{"compound": "gaseous Ga(vinyl)2", "system": "name: divinylgallium", "method": "ωB97M-V//ωB97X-D3(BJ)", "Ga 4p share of the orbital emptied by vertical ionization [%]": 42, "Ga 4s share of the orbital emptied by vertical ionization [%]": 24, "C 2p share of the orbital emptied by vertical ionization [%]": 15, "H 1s share of the orbital emptied by vertical ionization [%]": 7, "C 2s share of the orbital emptied by vertical ionization [%]": 5, "share of the orbital emptied by vertical ionization that lies outside the free atoms' occupied shells [%]": 7}
{"compound": "pristine RuAl(110)", "system": "I atom (bonded to Si, and to Ru of the surface; one of 2 alike) of intact adsorbed SiH2I2, at a coverage of 1.00/nm²", "method": "r²SCAN+rVV10", "remark": "at best metastable, as a reacted form is lower", "bond length I-Si [Å]": 2.48, "bond length I-Ru (to the surface) [Å]": 2.70, "height above the adsorbate-free surface's top heavy atom [Å]": 2.8}
{"compound": "m-ZrO2(-111), initially bare, θ(HCl) = 1.5 nm⁻²", "system": "lateral cell area of 1.33 nm²", "method": "r²SCAN+rVV10", "mean Bader charge before the modification (surface Zr bonded to 1 Cl of the added atoms) [e]": 2.65, "mean Bader charge after the modification (surface Zr bonded to 1 Cl of the added atoms) [e]": 2.65, "mean length of the intact back bonds to O before the modification (surface Zr bonded to 1 Cl of the added atoms) [Å]": 2.115, "mean length of the intact back bonds to O after the modification (surface Zr bonded to 1 Cl of the added atoms) [Å]": 2.166}
{"compound": "pristine TiN(100)", "system": "tricarbonyl(2,3-dimethylbutadiene)ruthenium adsorbed on a full inhibitor layer of acetic acid (bound by AcOH → C2H3O2* + ½ H2; 5.6 per nm²), surface cell area 1.78 nm², p = 10 Pa", "method": "transition-state theory on optB88-vdW//r²SCAN+rVV10", "remark": "not checked against measurements; its electronic state is in doubt; with estimated vibrations", "log10 of the equilibrium fractional coverage by the intact molecule, ignoring reactions (250 °C)": -10.1}